{"formula": "V5CP2", "sg": "Pbam", "xc": "DFT (r2SCAN)", "mean Bader charge on vanadium atoms [e]": 1.03, "mean Bader charge on carbon atoms [e]": -1.80, "mean Bader charge on phosphorus atoms [e]": -1.66}
{"formula": "C₁₀H₁₀Br₂Cu₂N₂", "sg": "P1̄", "xc": "r2SCAN+rVV10", "mean Bader charge on nitrogen atoms [e]": -1.29, "mean Bader charge on hydrogen atoms [e]": 0.07, "mean Bader charge on copper atoms [e]": 0.59, "mean Bader charge on carbon atoms [e]": 0.19, "mean Bader charge on bromine atoms [e]": -0.57}
{"formula": "WCoSrO₆", "sg": "C2", "xc": "r2SCAN+U", "mean Bader charge on strontium atoms [e]": 1.72, "mean Bader charge on cobalt atoms [e]": 1.70, "mean Bader charge on tungsten atoms [e]": 3.20, "mean Bader charge on oxygen atoms [e]": -1.10}
{"formula": "SnZr₂Ca₃N₆", "sg": "C2/m", "xc": "DFT (r2SCAN)", "mean Bader charge on calcium atoms [e]": 1.45, "mean Bader charge on zirconium atoms [e]": 2.35, "mean Bader charge on tin atoms [e]": 1.97, "mean Bader charge on nitrogen atoms [e]": -1.84}
{"formula": "Sr3Pd2Ga4", "sg": "C2/m", "xc": "DFT (r2SCAN)", "mean Bader charge on strontium atoms [e]": 1.38, "mean Bader charge on palladium atoms [e]": -1.13, "mean Bader charge on gallium atoms [e]": -0.48}
{"formula": "Mn2O3F", "sg": "Imma", "xc": "r2SCAN+U", "mean Bader charge on manganese atoms [e]": 1.99, "mean Bader charge on oxygen atoms [e]": -1.08, "mean Bader charge on fluorine atoms [e]": -0.74}
{"formula": "GaMnCa₂Se₅", "sg": "Cmc2₁", "xc": "DFT (r2SCAN)", "mean Bader charge on calcium atoms [e]": 1.52, "mean Bader charge on manganese atoms [e]": 1.19, "mean Bader charge on gallium atoms [e]": 1.09, "mean Bader charge on selenium atoms [e]": -1.06}
{"formula": "KSrCdBr5", "sg": "C2/c", "xc": "r2SCAN+rVV10", "mean Bader charge on potassium atoms [e]": 0.87, "mean Bader charge on strontium atoms [e]": 1.59, "mean Bader charge on cadmium atoms [e]": 1.04, "mean Bader charge on bromine atoms [e]": -0.70}
{"formula": "lithium diarsenate (Li₄As₂O₇)", "sg": "P1̄", "xc": "DFT (r2SCAN)", "mean Bader charge on lithium atoms [e]": 0.90, "mean Bader charge on arsenic atoms [e]": 2.83, "mean Bader charge on oxygen atoms [e]": -1.32}
{"formula": "Ru₂LaGeP", "sg": "I4mm", "xc": "DFT (r2SCAN)", "mean Bader charge on lanthanum atoms [e]": 1.58, "mean Bader charge on ruthenium atoms [e]": -0.41, "mean Bader charge on germanium atoms [e]": -0.17, "mean Bader charge on phosphorus atoms [e]": -0.59}
{"formula": "In₂Cu₃La", "sg": "Cmmm", "xc": "DFT (r2SCAN)", "mean Bader charge on lanthanum atoms [e]": 1.44, "mean Bader charge on copper atoms [e]": -0.35, "mean Bader charge on indium atoms [e]": -0.19}
{"formula": "In₃MoTi₄", "sg": "P4/mmm", "xc": "DFT (r2SCAN)", "mean Bader charge on titanium atoms [e]": 0.97, "mean Bader charge on molybdenum atoms [e]": -1.25, "mean Bader charge on indium atoms [e]": -0.87}
{"formula": "Mg4ZnTa3N8", "sg": "R-3m", "xc": "DFT (r2SCAN)", "mean Bader charge on magnesium atoms [e]": 1.73, "mean Bader charge on zinc atoms [e]": 1.19, "mean Bader charge on tantalum atoms [e]": 2.49, "mean Bader charge on nitrogen atoms [e]": -1.95}
{"formula": "ZnTi₄N₂", "sg": "Cmcm", "xc": "DFT (r2SCAN)", "mean Bader charge on titanium atoms [e]": 1.35, "mean Bader charge on zinc atoms [e]": -1.56, "mean Bader charge on nitrogen atoms [e]": -1.91}
{"formula": "PdTi₂ZrO", "sg": "I4/mcm", "xc": "DFT (r2SCAN)", "mean Bader charge on zirconium atoms [e]": 1.51, "mean Bader charge on titanium atoms [e]": 1.08, "mean Bader charge on palladium atoms [e]": -2.14, "mean Bader charge on oxygen atoms [e]": -1.53}
{"formula": "Pt₂PdF₉", "sg": "C2", "xc": "DFT (r2SCAN)", "mean Bader charge on palladium atoms [e]": 1.14, "mean Bader charge on platinum atoms [e]": 1.94, "mean Bader charge on fluorine atoms [e]": -0.56}
{"formula": "Fe₆Ta₅Hf₂", "sg": "R3̄m", "xc": "DFT (r2SCAN)", "mean Bader charge on hafnium atoms [e]": 1.20, "mean Bader charge on tantalum atoms [e]": 0.32, "mean Bader charge on iron atoms [e]": -0.66}
{"formula": "WBi₃O₇", "sg": "C2", "xc": "r2SCAN+U", "mean Bader charge on bismuth atoms [e]": 1.97, "mean Bader charge on tungsten atoms [e]": 2.86, "mean Bader charge on oxygen atoms [e]": -1.25}
{"formula": "C₁₆H₁₇BrClNO₂", "sg": "P1̄", "xc": "r2SCAN+rVV10", "mean Bader charge on carbon atoms [e]": 0.16, "mean Bader charge on hydrogen atoms [e]": 0.09, "mean Bader charge on oxygen atoms [e]": -1.21, "mean Bader charge on nitrogen atoms [e]": -1.27, "mean Bader charge on bromine atoms [e]": -0.11, "mean Bader charge on chlorine atoms [e]": -0.29}
{"formula": "Sc3FeSn3", "sg": "C2/m", "xc": "DFT (r2SCAN)", "mean Bader charge on scandium atoms [e]": 1.46, "mean Bader charge on iron atoms [e]": -0.36, "mean Bader charge on tin atoms [e]": -1.34}
{"formula": "In₂PdMg", "sg": "Cmcm", "xc": "DFT (r2SCAN)", "mean Bader charge on magnesium atoms [e]": 1.54, "mean Bader charge on palladium atoms [e]": -1.43, "mean Bader charge on indium atoms [e]": -0.06}
{"formula": "Rb3Al2(PO4)3", "sg": "Cmc21", "xc": "DFT (r2SCAN)", "mean Bader charge on rubidium atoms [e]": 0.90, "mean Bader charge on aluminum atoms [e]": 2.59, "mean Bader charge on phosphorus atoms [e]": 3.88, "mean Bader charge on oxygen atoms [e]": -1.63}
{"formula": "Rb₃IO₄", "sg": "Imm2", "xc": "DFT (r2SCAN)", "mean Bader charge on rubidium atoms [e]": 0.85, "mean Bader charge on iodine atoms [e]": 2.48, "mean Bader charge on oxygen atoms [e]": -1.26}
{"formula": "VMnP", "sg": "P-62m", "xc": "DFT (r2SCAN)", "mean Bader charge on vanadium atoms [e]": 1.10, "mean Bader charge on manganese atoms [e]": 0.37, "mean Bader charge on phosphorus atoms [e]": -1.46}
{"formula": "Sb₂SeS₂", "sg": "R3̄m", "xc": "r2SCAN+rVV10", "mean Bader charge on antimony atoms [e]": 1.16, "mean Bader charge on selenium atoms [e]": -0.78, "mean Bader charge on sulfur atoms [e]": -0.77}
{"formula": "Ca3Hf2NbN6", "sg": "C2/m", "xc": "DFT (r2SCAN)", "mean Bader charge on calcium atoms [e]": 1.40, "mean Bader charge on hafnium atoms [e]": 2.31, "mean Bader charge on niobium atoms [e]": 2.28, "mean Bader charge on nitrogen atoms [e]": -1.85}
{"formula": "Fe₃Cr₂SnP₆O₂₄", "sg": "P1", "xc": "r2SCAN+U", "mean Bader charge on iron atoms [e]": 2.05, "mean Bader charge on chromium atoms [e]": 1.81, "mean Bader charge on tin atoms [e]": 2.75, "mean Bader charge on phosphorus atoms [e]": 3.90, "mean Bader charge on oxygen atoms [e]": -1.50}
{"formula": "Ca2GaGe3", "sg": "Fmmm", "xc": "DFT (r2SCAN)", "mean Bader charge on calcium atoms [e]": 1.39, "mean Bader charge on gallium atoms [e]": -0.34, "mean Bader charge on germanium atoms [e]": -0.82}
{"formula": "KCsSeS", "sg": "P3m1", "xc": "r2SCAN+rVV10", "mean Bader charge on cesium atoms [e]": 0.77, "mean Bader charge on potassium atoms [e]": 0.81, "mean Bader charge on selenium atoms [e]": -0.69, "mean Bader charge on sulfur atoms [e]": -0.90}
{"formula": "DyRuB2", "sg": "Pnma", "xc": "DFT (r2SCAN)", "mean Bader charge on dysprosium atoms [e]": 1.56, "mean Bader charge on ruthenium atoms [e]": -0.38, "mean Bader charge on boron atoms [e]": -0.59}
{"formula": "BaMg2Zn9", "sg": "R-3m", "xc": "DFT (r2SCAN)", "mean Bader charge on barium atoms [e]": 1.05, "mean Bader charge on magnesium atoms [e]": 1.53, "mean Bader charge on zinc atoms [e]": -0.46}
{"formula": "C₁₂H₂₆Br₂CaN₆O₈", "sg": "P1̄", "xc": "r2SCAN+rVV10", "mean Bader charge on calcium atoms [e]": 1.68, "mean Bader charge on carbon atoms [e]": 0.67, "mean Bader charge on oxygen atoms [e]": -1.28, "mean Bader charge on nitrogen atoms [e]": -1.28, "mean Bader charge on hydrogen atoms [e]": 0.37, "mean Bader charge on bromine atoms [e]": -0.74}